Calculated properties

r2SCAN+rVV10 predicts that CoPtSe<sub>4</sub> in P2/m ([010] axis strained uniaxially by -3%) has a d<sub>max</sub> from Co to its first coordination shell of 2.370 Å and an avg. transverse strain ε<sub>T</sub> of 1.100 %.
r2SCAN meta-GGA predicts that Y<sub>3</sub>LuCo<sub>4</sub> in Cm (at a pressure of 7.5 GPa) has a d<sub>max</sub> from Co to its first coordination shell of 2.207 Å and a ΔV/V<sub>0</sub> of -8.054 %.